Computed values

According to rev-vdW-DF2, decomposition of adsorbed RuO3(OH) to adsorbed RuO3 and adsorbed OH on the Ru(0001) surface (remark: this method missed its lab check) has an activation energy from the adsorbed reactant of 0.12 eV.